Within PET-MAD-S 1.6 (machine-learned potential), SrCaInN (Cmcm) is found to have a volume of 24 Å³/atom.

Nb₈Fe (Fmmm) was studied in DFT (r2SCAN), where its volume equals 17 Å³/atom.

Within DFT (PBEsol), YMnFeGe₂ (F222) is found to have a volume of 16 Å³/atom.

Ni7PtSi4 (I-42m) was studied in PET-OMat-S (machine-learned potential), where its volume equals 13 Å³/atom.